Simulation summary

Calculations on the V_B–Si_B pair in BN (space group F-43m, No. 216) (charge +1, spin 3/2, about Cs symmetry, nucleus: B with 4 N at 1.53 to 1.58 Å, 3.09 Å from the atom with the most spin, mean of 2 alike) with HSE (remark: in a test radical the isotropic part was over 25% off the all-electron value) yield a boron-11 hyperfine tensor eigenvalue closest to zero of -4.55 MHz, an intermediate-magnitude principal value of A(¹¹B) of -7.33 MHz, a principal ¹¹B hyperfine coupling constant with the largest absolute value of -8.07 MHz and a core-polarization contribution to the ¹¹B isotropic hyperfine coupling constant of 0.64 MHz. Calculations on B on C's site next to Be on Si's site in 4H-SiC (space group P63mc) (4H polytype, charge 0, spin 1/2, on the hexagonal site of Si and the quasi-cubic site of C, about Cs symmetry, nucleus: B with 3 Si at 1.93 to 1.96 Å, part of the defect and with the most spin) with HSE (remark: this charge is never the stable one; probably depends on the cell's size; in a test radical the isotropic part was over 25% off the all-electron value) yield a boron-11 hyperfine tensor eigenvalue closest to zero of -11.0 MHz, an intermediate-magnitude principal value of A(¹¹B) of -13.8 MHz, a principal ¹¹B hyperfine coupling constant with the largest absolute value of 24.2 MHz and a core-polarization contribution to the ¹¹B isotropic hyperfine coupling constant of -15.9 MHz.